DFT results

Within MACE-MPA-0 (machine-learned potential), Mg2AsI (R3m) (+1.5% uniaxial strain along [11-20]) is found to have a strain energy of 0.914 meV/atom and a uniaxial stress σ (positive in tension) of 0.606 GPa.